Calculated properties

| compound | space group | functional | calculated direct gap Eg^dir [eV] |
|---|---|---|---|
| Ag2InRhF8 | Cm | HSE06 hybrid DFT | 2.09 |
| CaIn2Se4 | R-3m | HSE06 hybrid DFT | 2.02 |